Formula  Space group  System  Theory  Remark  Thermoelectric power at 600 K and a carrier density of 1e+18 cm⁻³ [μV/K]  Thermoelectric power at 600 K and a carrier density of 1e+19 cm⁻³ [μV/K]  Thermoelectric power at 600 K and a carrier density of 1e+20 cm⁻³ [μV/K]  Thermoelectric power at 600 K and a carrier density of 1e+21 cm⁻³ [μV/K]
ZrGeTe4  Cmc21  hole-type charge carriers  r²SCAN with spin–orbit coupling  The undoped crystal's own electrons and holes change the coefficient by 10 μV/K or more up to 10¹⁹ per cm³ at 600 K and up to 10¹⁹ at 900 K, and the second set's often at heavier doping and lower temperature too. Those values, of which some even have their sign reversed, hang on the gap, and on giving electrons and holes the same relaxation time. r2SCAN usually makes a gap too narrow. HSE06 gives these bands a gap of 0.62 eV  154  310  169  65
Ca3Ga5  Cmcm  hole-type charge carriers  HSE06 with spin–orbit coupling  -  12  12  12  9
SnICl  Pnma  electron transport  HSE06 with spin–orbit coupling  -  -609  -412  -221  -81
AgCuGa2O4  P-6m2  hole-type charge carriers  HSE06 with spin–orbit coupling  -  804  606  408  208